TPSS run on LiTiIrSi (F-43m, cubic) finished: ΔEf = -0.81 eV/atom
GGA-PBEsol run on Zr4PbC2Se (P-6m2, hexagonal), constrained to the Zr4SnC2Se lattice finished: density of states N(E) averaged over approximately EF ± 0.2 eV = 0.353 states/eV per atom, Voigt–Reuss–Hill shear modulus = 96.25 GPa, modulus of elasticity (Hill average) = 238.6 GPa, elastic stiffness constant C11 = 266.2 GPa, elastic stiffness constant C12 = 78.23 GPa, elastic stiffness constant C13 = 103.0 GPa
GGA-PBEsol run on Hf3AuN (Pm-3m, cubic), biaxially strained by -2% in the (110) plane finished: density of states N(E) averaged over approximately EF ± 0.2 eV = 0.557 states/eV per atom, elastic strain energy = 13.85 meV atom⁻¹, mean in-plane stress (negative in compression) = -6.940 GPa
MACE-MPA-0 (machine-learned potential) run on La2Ir4Si4ON (P4/mmm, tetragonal) finished: ΔEf = -1.35 eV/atom
rev-vdW-DF2 run on PbS (lead sulphide) (Cmcm, orthorhombic), external pressure of 2 GPa (remark: doubtful) finished: effective mass of electrons = 0.15 mₑ [observed: PbS (Fm-3m) at ambient pressure: electron mass 0.1 m_e]
GGA-PBEsol run on AuCu5 (Pmmn, orthorhombic) finished: theoretical electronic band gap = 0.00 eV
GGA-PBEsol run on Fe2TeS6 (P42/mnm, tetragonal) finished: theoretical electronic band gap = 0.00 eV
GGA-PBEsol run on Mg2Ir2Ga3 (C2/m, monoclinic) finished: theoretical electronic band gap = 0.00 eV
GGA-PBEsol run on NaBi (P63/mmc, hexagonal) (remark: doubtful) finished: density of states N(E) averaged over approximately EF ± 0.2 eV = 0.460 states/eV per atom
r²SCAN run on VCr2GaO6 (R3, rhombohedral) (remark: not the ground state) finished: lattice parameter a = 5.021 angstrom, lattice parameter c = 13.57 angstrom, crystallographic density Dx = 5.393 g/cm³, ⟨dNN⟩ = 1.955 angstrom
HSE run on KGdTe2 (R-3m, rhombohedral) (remark: doubtful: it includes the strain energy of another functional's geometry) finished: ΔEf = -1.59 eV/atom
r2SCAN+D3(BJ) run on C8H6N2S6 (P21/c, monoclinic), external pressure of 1.5 GPa finished: distance from C to its farthest first-shell neighbor = 1.445 angstrom, dilatation ΔV/V = -8.845 %
GGA-PBEsol run on Tl2MgFCl3 (Immm, orthorhombic) finished: mean atomic volume = 23.4 Å3/atom
HSE run on Zr3PtNiAgAl3 (P-62m, hexagonal) (remark: doubtful: it includes the strain energy of another functional's geometry) finished: ΔEf = -0.74 eV/atom
HISS run on MnCuCo4Sn2 (P4/mmm, tetragonal), biaxially strained by +1.5% in the (001) plane (remark: doubtful: it relaxed to a cell whose proportions differ from the given one's by over 8%) finished: mean atomic volume = 15.2 Å3/atom
r²SCAN run on TaNiGa (P-62m, hexagonal) finished: ΔEf = -0.35 eV/atom